Relaxed structures from a DFT study of these cases:
- MoO2Cl2 adsorbed on a full inhibitor layer of (dimethylamino)trimethylsilane (bound by SiMe3(NMe2) → SiC5H14N* + ½ H2; 2.0 per nm²) on bare Rh(111)
- the reaction MoO2Cl2 → MoO2Cl* + Cl* at a full inhibitor layer of (dimethylamino)trimethylsilane (bound by SiMe3(NMe2) → SiC5H14N* + ½ H2; 2.0 per nm²) on bare Rh(111)
- the reaction MoO2Cl2 → MoOCl2* + O* at a full inhibitor layer of (dimethylamino)trimethylsilane (bound by SiMe3(NMe2) → SiC5H14N* + ½ H2; 2.0 per nm²) on bare Rh(111)
- MoO2Cl2 adsorbed on a full inhibitor layer of (dimethylamino)trimethylsilane (bound by SiMe3(NMe2) → SiC5H14N* + ½ H2; 2.0 per nm²), less one molecule per cell, on bare Rh(111)
- the reaction MoO2Cl2 → MoO2Cl* + Cl* at a full inhibitor layer of (dimethylamino)trimethylsilane (bound by SiMe3(NMe2) → SiC5H14N* + ½ H2; 2.0 per nm²), less one molecule per cell, on bare Rh(111)

They can include metastable forms and reference structures, such as a clean host or a free molecule. Learned potentials proposed many of the starting structures, and made any amorphous part.

A slab (C10Cl2H28MoN2O2Rh64Si2, net moment 4.2 μB), relaxed in r2SCAN+rVV10 with the first 32 atoms held:
111
Lattice="10.7142 0 0 -5.3571 9.2788 0 0 0 25" pbc="T T F"
Rh 0 1.546 6
Rh 2.679 1.546 6
Rh 5.357 1.546 6
Rh 8.036 1.546 6
Rh -1.339 3.866 6
Rh 1.339 3.866 6
Rh 4.018 3.866 6
Rh 6.696 3.866 6
Rh -2.679 6.186 6
Rh 0 6.186 6
Rh 2.679 6.186 6
Rh 5.357 6.186 6
Rh -4.018 8.506 6
Rh -1.339 8.506 6
Rh 1.339 8.506 6
Rh 4.018 8.506 6
Rh 1.339 0.773 8.187
Rh 4.018 0.773 8.187
Rh 6.696 0.773 8.187
Rh 9.375 0.773 8.187
Rh 0 3.093 8.187
Rh 2.679 3.093 8.187
Rh 5.357 3.093 8.187
Rh 8.036 3.093 8.187
Rh -1.339 5.413 8.187
Rh 1.339 5.413 8.187
Rh 4.018 5.413 8.187
Rh 6.696 5.413 8.187
Rh -2.679 7.732 8.187
Rh 0 7.732 8.187
Rh 2.679 7.732 8.187
Rh 5.357 7.732 8.187
Rh 2.673 0.005 10.324
Rh 2.677 4.633 10.341
Rh 5.364 4.636 10.34
Rh -1.341 6.964 10.322
Rh 1.337 6.962 10.325
Rh 4.017 6.968 10.334
Rh 6.69 6.965 10.337
Rh 5.359 0.015 10.354
Rh 8.035 0.001 10.38
Rh 10.695 0.017 10.376
Rh 1.325 2.32 10.356
Rh 4.019 2.309 10.354
Rh 6.688 2.305 10.364
Rh 9.367 2.327 10.387
Rh -0.015 4.635 10.35
Rh 8.04 4.625 10.357
Rh -0.01 6.182 12.45
Rh 2.676 1.553 12.489
Rh 8.024 1.55 12.496
Rh 1.344 3.875 12.484
Rh 4.019 3.859 12.487
Rh 6.672 3.868 12.481
Rh -2.694 6.198 12.481
Rh 2.694 6.164 12.46
Rh 5.363 6.169 12.492
Rh -4.015 8.504 12.479
Rh -1.375 8.52 12.465
Rh 1.33 8.51 12.511
Rh 0.009 1.565 12.621
Rh 4.029 8.491 12.571
Rh 5.308 1.537 12.743
Rh -1.343 3.903 12.663
H 1.524 4.972 14.51
C 0.25 1.61 14.692
Cl 0.853 7.72 14.732
H 7.161 3.723 14.751
N -1.472 4.023 14.847
H -1.859 8.056 14.825
H 1.283 1.293 14.888
C 5.354 1.609 14.857
H 8.149 2.234 14.925
H -2.555 5.831 14.888
Cl 4.159 7.605 14.926
H 6.422 1.454 15.035
H -0.413 0.841 15.096
H 5.155 2.667 15.08
H -0.798 6.005 15.122
C 8.044 3.273 15.232
C 1.467 4.38 15.439
C -1.66 5.388 15.352
H 2.402 3.818 15.501
Si 0.01 3.219 15.556
H -3.068 9.092 15.556
C -2.109 8.601 15.74
Si 4.488 0.643 16.193
H 7.893 3.299 16.319
H 1.464 5.095 16.268
H -1.824 5.374 16.439
Mo 2.369 8.401 16.416
H -2.285 7.873 16.533
O 8.382 0.699 16.573
H 2.63 2.106 16.713
C 3.514 1.816 17.284
C -0.298 3.017 17.395
N 0.424 9.187 17.36
H -0.338 7.207 17.464
H -1.086 2.299 17.615
H 4.044 2.73 17.556
O 2.62 7.319 17.71
H 6.558 1.824 17.825
H 0.626 2.651 17.852
H -0.526 3.973 17.876
C -0.163 8.057 18.124
H 3.151 1.338 18.198
C 6.203 0.937 18.348
H -1.112 8.349 18.586
H 0.536 7.747 18.901
H 7.021 0.546 18.953
H 5.372 1.206 19.004

A slab (C5Cl2H14MoNO2Rh64Si, net moment 4 μB), relaxed in r2SCAN+rVV10 with the first 32 atoms held:
90
Lattice="10.7142 0 0 -5.3571 9.2788 0 0 0 25" pbc="T T F"
Rh 0 1.546 6
Rh 2.679 1.546 6
Rh 5.357 1.546 6
Rh 8.036 1.546 6
Rh -1.339 3.866 6
Rh 1.339 3.866 6
Rh 4.018 3.866 6
Rh 6.696 3.866 6
Rh -2.679 6.186 6
Rh 0 6.186 6
Rh 2.679 6.186 6
Rh 5.357 6.186 6
Rh -4.018 8.506 6
Rh -1.339 8.506 6
Rh 1.339 8.506 6
Rh 4.018 8.506 6
Rh 1.339 0.773 8.187
Rh 4.018 0.773 8.187
Rh 6.696 0.773 8.187
Rh 9.375 0.773 8.187
Rh 0 3.093 8.187
Rh 2.679 3.093 8.187
Rh 5.357 3.093 8.187
Rh 8.036 3.093 8.187
Rh -1.339 5.413 8.187
Rh 1.339 5.413 8.187
Rh 4.018 5.413 8.187
Rh 6.696 5.413 8.187
Rh -2.679 7.732 8.187
Rh 0 7.732 8.187
Rh 2.679 7.732 8.187
Rh 5.357 7.732 8.187
Rh 2.688 0 10.345
Rh 8.025 0.005 10.339
Rh 1.331 2.316 10.338
Rh 2.667 4.644 10.343
Rh 5.357 4.637 10.333
Rh -4.021 6.963 10.338
Rh 1.325 6.964 10.342
Rh 4.01 6.968 10.331
Rh 10.702 0.013 10.354
Rh 4.018 2.305 10.351
Rh 6.689 2.308 10.356
Rh 9.369 2.327 10.366
Rh -2.671 4.632 10.357
Rh -0.017 4.636 10.355
Rh -1.34 6.974 10.353
Rh 0.017 9.266 10.393
Rh 2.646 1.567 12.47
Rh 8.034 1.561 12.465
Rh 1.335 3.866 12.495
Rh 4.002 3.896 12.48
Rh 6.679 3.894 12.484
Rh -2.709 6.175 12.479
Rh -0.016 6.162 12.469
Rh 2.676 6.167 12.486
Rh 5.343 6.184 12.493
Rh -4.052 8.492 12.483
Rh 4.025 8.499 12.481
Rh -0.006 1.535 12.584
Rh 5.34 1.62 12.587
Rh -1.416 8.472 12.583
Rh 1.342 8.496 12.628
Rh -1.353 3.868 12.674
C -0.07 1.231 14.636
H 1.698 4.376 14.61
O -1.671 8.553 14.636
Mo 5.302 0.006 14.725
O 5.199 1.773 14.656
H 7.124 3.916 14.802
H 9.783 0.603 14.902
H 0.832 0.684 14.949
N -1.463 3.892 14.855
Cl 2.041 8.027 14.882
H 7.849 2.302 15.008
H -0.424 5.737 15.024
H -2.196 5.881 14.978
C 7.941 3.356 15.285
C -1.36 5.281 15.359
Si -0.123 2.839 15.545
C 1.47 3.808 15.531
H 2.309 3.124 15.693
H 1.476 4.547 16.338
H 7.815 3.452 16.369
H -1.395 5.303 16.455
Cl 0.035 9.193 17.083
C -0.549 2.521 17.34
H 9.305 1.86 17.456
H 0.308 2.022 17.801
H -0.734 3.434 17.911

A slab (C5Cl2H14MoNO2Rh64Si, net moment 5.3 μB), relaxed in r2SCAN+rVV10 with the first 32 atoms held:
90
Lattice="10.7142 0 0 -5.3571 9.2788 0 0 0 25" pbc="T T F"
Rh 0 1.546 6
Rh 2.679 1.546 6
Rh 5.357 1.546 6
Rh 8.036 1.546 6
Rh -1.339 3.866 6
Rh 1.339 3.866 6
Rh 4.018 3.866 6
Rh 6.696 3.866 6
Rh -2.679 6.186 6
Rh 0 6.186 6
Rh 2.679 6.186 6
Rh 5.357 6.186 6
Rh -4.018 8.506 6
Rh -1.339 8.506 6
Rh 1.339 8.506 6
Rh 4.018 8.506 6
Rh 1.339 0.773 8.187
Rh 4.018 0.773 8.187
Rh 6.696 0.773 8.187
Rh 9.375 0.773 8.187
Rh 0 3.093 8.187
Rh 2.679 3.093 8.187
Rh 5.357 3.093 8.187
Rh 8.036 3.093 8.187
Rh -1.339 5.413 8.187
Rh 1.339 5.413 8.187
Rh 4.018 5.413 8.187
Rh 6.696 5.413 8.187
Rh -2.679 7.732 8.187
Rh 0 7.732 8.187
Rh 2.679 7.732 8.187
Rh 5.357 7.732 8.187
Rh 0.003 0.012 10.349
Rh 2.682 0.001 10.333
Rh 1.336 2.311 10.345
Rh -2.68 4.644 10.345
Rh 2.661 4.634 10.337
Rh 5.354 4.64 10.327
Rh -1.336 6.964 10.324
Rh 1.331 6.966 10.35
Rh 4.012 6.976 10.34
Rh 2.666 9.274 10.344
Rh 5.352 0.001 10.354
Rh -1.332 2.328 10.354
Rh 4.004 2.304 10.378
Rh 6.694 2.303 10.38
Rh -0.024 4.637 10.362
Rh -4.018 6.979 10.362
Rh -0.056 1.585 12.541
Rh 2.65 1.554 12.521
Rh 8.028 1.56 12.493
Rh 1.327 3.878 12.491
Rh 3.992 3.898 12.481
Rh 6.664 3.905 12.477
Rh -2.684 6.203 12.474
Rh 0.004 6.169 12.475
Rh 2.689 6.158 12.486
Rh 5.345 6.19 12.485
Rh -3.982 8.48 12.547
Rh 4.042 8.464 12.482
Rh 5.349 1.626 12.562
Rh -1.332 8.465 12.551
Rh 1.407 8.459 12.582
Rh -1.395 3.919 12.66
C 9.551 1.196 14.287
H 8.416 1.241 14.38
Cl 2.045 0.343 14.564
Mo -0.22 9.104 14.639
H 9.786 0.196 14.686
O 5.239 1.583 14.677
H 6.991 4.591 14.698
O 1.444 8.505 14.665
N -1.697 3.971 14.841
H 1.54 3.56 14.859
H 7.199 2.839 14.979
H -1.926 6.057 15.017
H -0.238 5.504 15.055
C 7.592 3.825 15.22
C -1.254 5.272 15.379
Si -0.716 2.575 15.478
C 1.015 3.202 15.755
H 1.632 2.418 16.193
H 7.466 3.998 16.296
H 0.972 4.029 16.469
H -1.293 5.276 16.476
Cl -1.003 8.246 16.635
H 8.324 1.698 17.123
C 9.338 2.099 17.164
H -0.731 1.319 17.578
H -1.362 2.937 17.867

A slab (C5Cl2H14MoNO2Rh64Si, net moment 4.5 μB), relaxed in r2SCAN+rVV10 with the first 32 atoms held:
90
Lattice="10.7142 0 0 -5.3571 9.2788 0 0 0 25" pbc="T T F"
Rh 0 1.546 6
Rh 2.679 1.546 6
Rh 5.357 1.546 6
Rh 8.036 1.546 6
Rh -1.339 3.866 6
Rh 1.339 3.866 6
Rh 4.018 3.866 6
Rh 6.696 3.866 6
Rh -2.679 6.186 6
Rh 0 6.186 6
Rh 2.679 6.186 6
Rh 5.357 6.186 6
Rh -4.018 8.506 6
Rh -1.339 8.506 6
Rh 1.339 8.506 6
Rh 4.018 8.506 6
Rh 1.339 0.773 8.187
Rh 4.018 0.773 8.187
Rh 6.696 0.773 8.187
Rh 9.375 0.773 8.187
Rh 0 3.093 8.187
Rh 2.679 3.093 8.187
Rh 5.357 3.093 8.187
Rh 8.036 3.093 8.187
Rh -1.339 5.413 8.187
Rh 1.339 5.413 8.187
Rh 4.018 5.413 8.187
Rh 6.696 5.413 8.187
Rh -2.679 7.732 8.187
Rh 0 7.732 8.187
Rh 2.679 7.732 8.187
Rh 5.357 7.732 8.187
Rh 2.675 0.009 10.327
Rh 8.03 0.01 10.337
Rh 1.323 2.321 10.338
Rh 4.007 2.31 10.35
Rh 6.702 2.319 10.346
Rh 5.356 4.637 10.334
Rh -4.019 6.965 10.344
Rh -1.34 6.955 10.318
Rh 1.326 6.967 10.336
Rh 4.012 6.968 10.333
Rh 5.371 0.014 10.393
Rh 10.699 0.008 10.381
Rh -1.344 2.334 10.378
Rh -2.668 4.635 10.367
Rh -0.013 4.64 10.362
Rh 2.671 4.651 10.366
Rh 2.639 1.551 12.482
Rh 8.013 1.575 12.477
Rh 1.338 3.859 12.497
Rh 4.011 3.878 12.479
Rh 6.68 3.879 12.48
Rh -2.693 6.201 12.484
Rh -0.033 6.189 12.474
Rh 2.678 6.15 12.507
Rh 5.374 6.172 12.489
Rh -4.021 8.499 12.498
Rh -1.376 8.482 12.536
Rh 1.309 8.522 12.543
Rh 4.042 8.504 12.504
Rh -0.014 1.537 12.584
Rh 5.319 1.564 12.649
Rh -1.34 3.886 12.683
Cl 2.685 7.682 14.377
H 1.892 4.23 14.544
C -0.262 1.266 14.623
Mo 4.206 0.041 14.809
H 9.466 0.839 14.847
N -1.322 4.014 14.858
H 7.288 4.224 14.88
H -0.128 5.779 14.889
H 0.494 0.552 14.97
H -1.884 6.049 14.99
Cl 5.254 2.132 15.067
H 7.878 2.567 15.152
C -1.064 5.396 15.308
O 2.632 0.256 15.446
C 8.065 3.618 15.367
Si -0.061 2.859 15.52
C 1.605 3.686 15.465
H 2.371 2.924 15.63
O -0.288 8.164 15.715
H 1.678 4.43 16.265
H 7.999 3.782 16.449
H -0.993 5.45 16.402
C -0.437 2.596 17.337
H 9.373 2.008 17.502
H 0.399 2.033 17.763
H -0.522 3.529 17.9
